Computed values

r2SCAN meta-GGA gives Na5TlF8 in No. 82 an average self-force constant of Na of 60 N/m, an average self-force constant of Tl of 268 N/m and an average self-force constant of F of 81 N/m.
r2SCAN meta-GGA predicts that NaBaP3O9 in No. 19 has an average self-force constant of Na of 47 N/m, an average self-force constant of Ba of 98 N/m, an average self-force constant of P of 1029 N/m and an average self-force constant of O of 376 N/m.